Calculations on Tl substituting for In in CrVO4-type InPO4 (Cmcm) (1 in 6) with r2SCAN yield a substitution energy of 2.94 eV.
Calculations on a substitutional Sr impurity at the Y site (Sr_{Y}) in perovskite YGaO3 (1-in-8 replacement) with MACE-MPA-0 (machine-learned potential) yield a substitution energy of 3.20 eV.
With LDA, we obtain for Ge substituting for Al (site 2 of 5) in In3Al5PAs7 (Cm) (1 in 15) (remark: doubtful: it includes the strain energy of another functional's geometry) a substitution energy of 1.54 eV.
Calculations on a substitutional Mg impurity at the Ag site (Mg_{Ag}) in AgCuGa4 (P4/mmm, no. 123) (1-in-4 replacement) with HSE06 (remark: doubtful: it includes the strain energy of another functional's geometry) yield a substitution energy of 0.27 eV.
With mBEEF, we obtain for a substitutional Ge impurity at the Al site (Ge_{Al}) (site 1 of 2) in TiPd4Al3 (R-3m, no. 166) (1-in-12 replacement) (remark: doubtful: it includes the strain energy of another functional's geometry) a substitution energy of 1.70 eV.
Calculations on a substitutional As impurity at the Ge site (As_{Ge}) (site 1 of 4) in LaYNi2Ge4 (C2, no. 5) (1-in-16 replacement) with LDA (remark: doubtful: it includes the strain energy of another functional's geometry) yield a substitution energy of -0.32 eV.
Calculations on a substitutional P impurity at the S site (P_{S}) in a sheet of CoTeS (1-in-12 replacement) with PBEsol (remark: doubtful) yield a substitution energy of 0.54 eV.
With SevenNet-l3i5 (machine-learned potential), we obtain for a substitutional Ag impurity at the Pt site (Ag_{Pt}) (next to 3 Co, 7 Ni and 2 Pt) in Co2Pt3Ni4 (C2/m, no. 12) (1-in-12 replacement) a substitution energy of 0.99 eV.
With PBEsol, we obtain for a substitutional Zr impurity at the vanadium site (Zr_{V}) in Cr3Si-type V3Pt (1-in-24 replacement) a substitution energy of 0.37 eV.
With PBEsol, we obtain for a substitutional I impurity at the Te site (I_{Te}) (site 1 of 2) in Y6ZnTe3S2 (C2/m, no. 12) (1-in-9 replacement) a substitution energy of 0.68 eV.
With PBEsol, we obtain for Te substituting for I (site 2 of 2) in EuLaI4 (C2/c) (1 in 16) a substitution energy of -0.09 eV.
With HSE06, we obtain for a substitutional F impurity at the O site (F_{O}) (site 3 of 5) in ZnMoO4 (zinc molybdate) (C2/m, no. 12) (1-in-16 replacement) a substitution energy of 0.23 eV.
With AM05, we obtain for Hg substituting for Ga in Sr2RuGa6 (P-3) (1 in 18) (remark: doubtful: it includes the strain energy of another functional's geometry) a substitution energy of -0.01 eV.
With r2SCAN, we obtain for a substitutional Al impurity at the Ti site (Al_{Ti}) in BaSrTiSe4 (P21/m, no. 11) (1-in-4 replacement) (remark: doubtful) a substitution energy of 1.78 eV.
With HSE06, we obtain for Ge substituting for Al in SrTiPt2Al (I-4m2) (1 in 5) a substitution energy of 0.44 eV.
Calculations on P substituting for C in tetragonal YC2 (I4/mmm) (1 in 16) with optB88-vdW (remark: doubtful: it includes the strain energy of another functional's geometry) yield a substitution energy of 0.73 eV.
Calculations on a substitutional La impurity at the K site (La_{K}) in rhombohedral potassium niobate (R3m, no. 160) (1-in-7 replacement) with PBEsol yield a substitution energy of -3.47 eV.
With PBEsol, we obtain for a substitutional Zr impurity at the Y site (Zr_{Y}) in La2Y2Lu2O9 (P-3m1, no. 164) (1-in-6 replacement) a substitution energy of 1.72 eV.
Calculations on Zn substituting for Pt (site 1 of 5) in Pt12AuSb3 (P4/mmm) (1 in 24) with MACE-MPA-0 (machine-learned potential) yield a substitution energy of -1.07 eV.
Calculations on Nb substituting for Sc (12-fold site) in Sc3Zn9Al2 (C2/m) (1 in 6) with PET-MAD-S 1.6 (machine-learned potential) yield a substitution energy of 1.53 eV.
Calculations on a substitutional In impurity at the Sn site (In_{Sn}) (next to 2 Ge and 2 Si) in Sn2GeSi9 (P1, no. 1) (1-in-4 replacement) with rev-vdW-DF2 (remark: doubtful: it includes the strain energy of another functional's geometry) yield a substitution energy of 0.30 eV.
Calculations on a substitutional Mo impurity at the Al site (Mo_{Al}) in cubic titanium trialuminide (1-in-24 replacement) with HSE06 yield a substitution energy of -0.29 eV.
Calculations on F substituting for O in Cs4RhO4 (I4/m) (1 in 16) with LDA (remark: not the ground state; doubtful: it includes the strain energy of another functional's geometry) yield a substitution energy of -1.75 eV.
Calculations on a substitutional Cu impurity at the Ag site (Cu_{Ag}) (site 1 of 3) in Ba2Ag4Ga3Al (C222, no. 21) (1-in-12 replacement) with rev-vdW-DF2 (remark: doubtful: it includes the strain energy of another functional's geometry) yield a substitution energy of 0.11 eV.